Simulation summary

formula, functional, remark, energy change on segregation from the lowest-energy site in bulk Rh (negative if energetically favourable) [eV]
P diffusion along the Σ5 (001) twist GB in fcc Rh, r²SCAN, this method missed its lab check, -1.27